amorphous Ta43Y35Hf22 oxide was studied in r2SCAN with HSE06's shift (remark: a learned potential made the glass), where its theoretical Tauc-plot optical bandgap equals 4.907 eV and its RI at 633 nm equals 2.079.